Computed values

At the DFT-PBEsol level, Re₄YBaP₄ in P4/mmm, No. 123 (3 GPa) shows a bulk modulus of 129 GPa.